DFT results

When the H_i–N_i complex in m-HfO2 (net magnetization 0 μB (q = +2), 1 μB (q = +1), metastable geometry for q = +2) is calculated with r2SCAN meta-GGA (remark: a lower electronic state was found; one charge is never the lowest (negative U); one vibration describes it poorly; such values missed their lab check), the Huang–Rhys factor S for relaxation in charge state +2 from the geometry of charge state +1 is 27, the ħω_eff, charge state q = +2, along the +2/+1 configuration coordinate is 54 meV and the ħω_eff, charge state q = +1, along the +2/+1 configuration coordinate is 31 meV.
We ran DD-r²SCAN on the As_Si–V_O complex in quartz (SiO2) (P3221) (net magnetization 0 μB (q = +1), 1 μB (q = 0), metastable geometry for q = 0) (remark: one vibration describes it poorly; from an extrapolated curve; such values missed their lab check) and found that its Huang–Rhys factor S for relaxation in charge state 0 from the geometry of charge state +1 is 230.